First-principles data

Crystal & Symmetry & System & Functional & Remark & Result \\
\hline
Rb2AgBiCl6 & I4/m, no. 87 & (100) slab, 3.7 Å thick film & DFT (PBEsol) & doubtful: the gap is so narrow that the bands may be crossed or inverted & calculated band gap 0.02 eV \\
WMo2S5Te & Cm, no. 8 & 2D sheet, thickness of 2 layers & vdW-DF-cx & doubtful & CBM depth below vacuum 3.72 eV \\
Sc3HfPd4 & R-3m, no. 166 & (11-20) slab, 9.3 Å thick film & mTASK & - & density of states within about 0.2 eV of the Fermi energy 0.565 states/eV per atom \\
Ga5P2As2Sb & C2 & - & DFT (r2SCAN) & - & compression modulus 73 GPa \\